DFT results

CdGa2SiO6 (R3) by MACE-MPA-0 (machine-learned potential) → elastic constant C44 52.24 GPa, isotropic Poisson ratio (VRH) 0.316, longitudinal sound velocity vl (polycrystalline) 6.867 km s⁻¹, vt (polycrystal) 3.565 km s⁻¹, ΘD (elastic) 547.7 K
Pt5Cu (P-62m) by MACE-MPA-0 (machine-learned potential) → elastic constant C44 28.93 GPa, isotropic Poisson ratio (VRH) 0.395, longitudinal sound velocity vl (polycrystalline) 3.792 km s⁻¹, vt (polycrystal) 1.582 km s⁻¹, ΘD (elastic) 215.1 K